{"compound": "Ag₃FeF₈(110)", "space_group": "P1, triclinic", "system": "outermost layer Ag, subsurface F and, on the other side, outermost layer 2 F, subsurface F and F", "method": "r2SCAN meta-GGA", "mean surface energy γ [J/m^2]": 0.15, "mean direction-averaged surface stress (tensile positive) [N/m]": -0.3}